DFT results

With hybrid DFT (HSE06), we obtain for V_O defect in the interface region of a-ZrO₂ on a-Al₂O₃ (distance to interface 1 = 3.2 Å, in a-ZrO₂, Zr coordination number 3) (remark: one site in one model; a metastable level; the glass itself may hold the carrier; this method missed its lab check; includes rebonding) a vertical CTL (0 → +1) referenced to the VBM of a-ZrO₂ of 3.03 eV, a relaxation energy after the vertical transition from charge 0 to +1 of 1.32 eV and an offset ΔQ of the potential energy minima in the configuration coordinate diagram, +1/0 of 16.2 amu^½ Å.